Computed values

- LuOs₃B₂(101̄0) in #191: RPBE (remark: on the LuOs side of (10−10), next to Lu and Os) barrier to splitting adsorbed N2 in RPBE 1.02 eV, energy of N2's fragments side by side in RPBE -1.83 eV, transition-state energy for splitting N2 in RPBE -0.299 eV
- In₂SnSe₄ in #70: r²SCAN+rVV10 magnetic moment 0.00 μB/atom